Computed values

formula; symmetry; case; expt.; method; remark; result
Sc3Te4; Cmmm; Br substituting for Te (5-fold site), 1 in 16; -; r²SCAN; -; "cell length a 8.368 angstrom; b 11.53 angstrom; unit-cell parameter c 4.122 angstrom; average of the 5 shortest interatomic distances from the doping site 3.019 angstrom; relative change in volume per atom -0.520 %"
tetragonal RbLiCdS2; I-4m2; substitutional Pd impurity at the Li site, on 1 of 5 sublattice sites; -; r2SCAN+rVV10; -; net spin magnetization integrated over the cell 1 Bohr magnetons
rhombohedral CdPbO3; R-3; substitutional P impurity at the O site, on 1 of 18 sublattice sites; -; HSE; -; "calculated HOMO-LUMO gap 0.163 eV; net spin magnetization integrated over the cell 1 Bohr magnetons; largest local magnetic moment (spin contribution) 0.579 Bohr magnetons"
ZrNi5Al4; P4/mmm; -; -; r²SCAN; -; "cell length a 2.899 angstrom; unit-cell parameter c 14.96 angstrom"
tetragonal La2AsTe; P4/mmm; -; -; vdW-DF2; doubtful: it includes the strain energy of another functional's geometry; heat of formation -1.5 eV/atom
tetragonal CaPt2AlGe; P4/nmm; -; -; r²SCAN; -; average DOS within approximately ±0.2 eV of the Fermi level 0.553 states/eV per atom
majindeite (Mg2Mo3O8); -; substitutional Lu impurity at the Mg site (4-fold site), on 1 of 4 sublattice sites; -; GGA-PBEsol; doubtful: the cell isn't fully relaxed; average DOS within approximately ±0.4 eV of the Fermi level 0.194 states/eV per atom
tetragonal SrMg6AlIn; P4mm; -; -; r2SCAN+SOC; -; average DOS within approximately ±0.4 eV of the Fermi level 0.375 states/eV per atom
trigonal CaZnO2; P3121; -; -; GGA-PBEsol; -; heat of formation -2.2 eV/atom
tetragonal YScZn6; P4/mmm; -; -; DFT-LDA; -; average DOS within approximately ±0.4 eV of the Fermi level 0.308 states/eV per atom
tetragonal LaAgCuGe2; I-4m2; neutral La self-interstitial, 25-atom supercell; -; DFT-LDA; -; average DOS within approximately ±0.4 eV of the Fermi level 0.335 states/eV per atom
CaLaPdAg; Pm; -; -; GGA-PBEsol; -; "average DOS within approximately ±0.4 eV of the Fermi level 0.691 states/eV per atom; G_VRH 20.46 GPa; Young's modulus (Voigt–Reuss–Hill average) 54.77 GPa; νH 0.339; polycrystalline longitudinal sound velocity 3.584 km/s; speed of sound (shear waves, polycrystal) 1.771 km/s"
monoclinic TaNb2Mo4W4; C2/m; -; -; HSE; doubtful: it includes the strain energy of another functional's geometry; formation energy referenced to the C2/m phases of TaNb2W8 and TaNb2Mo8 -17.27 meV atom⁻¹
Cs2TlMnCl6; Fm-3m; (110) surface, 11.2 Å film; -; r²SCAN; -; calculated bandgap energy 0.0 eV
monoclinic Ti3Mo5; C2/m; -; -; SevenNet-l3i5 (machine-learned potential); -; softest optical mode frequency at q = 0 (negative if unstable) 108.1 cm-1
tetragonal Y2ScZn; P4mm; substitutional Lu impurity at the Y site (next to 1 Sc, 8 Y and 4 Zn), on 1 of 16 sublattice sites; -; vdW-DF2; doubtful: it includes the strain energy of another functional's geometry; energy of substitution 0.1 eV
Zr3RuO; -; slab model of the (110) surface, around 9 Å in thickness, indices relative to the ordered structure's axes, outermost Zr exchanged for Sn; -; r²SCAN; -; work function φ 4.4 eV
tetragonal Pd2Si; P4/nmm; (100) facet, film 7.4 angstroms in thickness; bulk Pd2Si (P-62m): band gap = 0 eV (a metal, no gap); TM; -; calculated bandgap energy 0.0 eV
ScRu3Sn2; P-3m1; -; -; BLYP; -; average DOS within approximately ±0.4 eV of the Fermi level 0.487 states/eV per atom
tetragonal SrInN; P4/nmm; (100) facet, film 5.8 angstroms in thickness; -; HSE; doubtful: this k-mesh is coarse for a metal; ionization potential (IP) 3.8 eV
Ti3VN4; Cmmm; neutral V vacancy, 32-atom cell, from the pure elements; -; SevenNet-0 (machine-learned potential); -; defect formation energy 2.2 eV
trigonal YbZn2As2; P-3m1; (11-20) facet, film 8.3 angstroms in thickness; -; r²SCAN; doubtful; ionization potential (IP) 3.5 eV
rhombohedral CdO; R3m; substitutional Cu impurity at the Cd site (site 2 of 3), on 1 of 21 sublattice sites; -; r²SCAN; -; "net spin magnetization integrated over the cell 1.074 Bohr magnetons; largest local magnetic moment (spin contribution) 0.693 Bohr magnetons"
trigonal Ge7SbSi16; P-3m1; distant dopant pair; -; PET-OMat-S (machine-learned potential); -; defect pairing energy (negative when pairing is favourable) 0.267 eV
monoclinic ScZr2Au6; C2/m; (010) facet, film 23.0 angstroms in thickness; -; HSE; doubtful: it includes the strain energy of another functional's geometry; surface energy per unit area 1.0 J/m2
orthorhombic Hf2Co5B4; Fmmm; substitutional Mn impurity at the Co site (site 1 of 3), on 1 of 15 sublattice sites; -; r²SCAN; -; "cell length a 4.843 angstrom; b 8.793 angstrom; unit-cell parameter c 10.63 angstrom; average of the 4 shortest interatomic distances from the doping site 1.945 angstrom; relative change in volume per atom 0.503 %"
orthorhombic CuInTe2; Pmn21; (100) facet, film 11.0 angstroms in thickness; -; HSE; doubtful: it includes the strain energy of another functional's geometry; surface energy per unit area 0.3 J/m2
rhombohedral ordered InP0.6As0.4; R-3m; (11-20) facet, film 3.9 angstroms in thickness; -; BEEF-vdW; -; average DOS within approximately ±0.2 eV of the Fermi level 0.292 states/eV per atom
monoclinic Al2Te3; Cc; substitutional Hg impurity at the Al site (site 2 of 2), on 1 of 24 sublattice sites; undoped Al2Te3 (phase not stated): band gap = 2.5 eV; r²SCAN; -; "calculated widest band gap in the vicinity of the Fermi level 1.854 eV; calculated HOMO-LUMO gap 0.000 eV"
tetragonal YRuSn3; I4mm; (100) facet, film 7.0 angstroms in thickness; -; r²SCAN; doubtful: the cell's symmetry or starting geometry may have kept it from a lower structure; "geometric slab thickness excluding atomic radii 5.148 angstrom; minimum distance between any two atoms 2.505 angstrom"
trigonal MoP; P3m1; substitutional Fe impurity at the Mo site, on 1 of 18 sublattice sites; -; DFT-LDA; -; "average DOS within approximately ±0.4 eV of the Fermi level 0.428 states/eV per atom; spin polarisation near the Fermi level -1.17 %; net spin magnetization integrated over the cell 1.392 Bohr magnetons; largest local magnetic moment (spin contribution) 1.438 Bohr magnetons"
tetragonal CeRu4Sn6; I-42m; -; -; r²SCAN; -; atomic volume 21 Å^3/atom